Calculated properties

Formula  Functional  Remark  Rate constant k$_{ex}$(25 °C) per path for exchange with a surface atom [s⁻¹]  Rate constant k$_{ex}$(100 °C) per path for exchange with a surface atom [s⁻¹]  Rate constant k$_{ex}$(250 °C) per path for exchange with a surface atom [s⁻¹]  Rate constant k$_{ex}$(400 °C) per path for exchange with a surface atom [s⁻¹]
a single Mo adatom on Al(111) with W in a quarter of its top layer  transition-state theory on RPBE with r²SCAN+rVV10's prefactor  not checked against measurements; the adatom is partly embedded, or the surface buckles under it; the added element's arrangement is assumed; the prefactor is assumed, and may be tenfold off  0.058  42  78000  5e+06